AlN, defect pair of substitutional S on the N site and substitutional C on the N site, charge state +1, total spin 1/2, point group approx. Cs by PBEsol on HSE06 geometries → net spin on all the Al atoms 0.14 electrons, net spin on all the C atoms 0.56 electrons, net spin on all the N atoms 0.21 electrons, net spin on all the S atoms 0.09 electrons
θ-Al2O3 (C2/m), Mg on Al's site next to Mg on Al's site, charge 0, spin 1, on the Al site with 6 O at a mean 1.93 Å and the Al site with 6 O at a mean 1.93 Å, about Ci symmetry by DD-PBE0 on HSE06 geometries → net spin on all the Al atoms -0.02 electrons, net spin on all the Mg atoms -0.01 electrons, net spin on all the O atoms 2.03 electrons